Simulation summary

Pd2Se (3 0 1) surface [Pnma] | r2SCAN | surface formation energy: 0.6 J/m2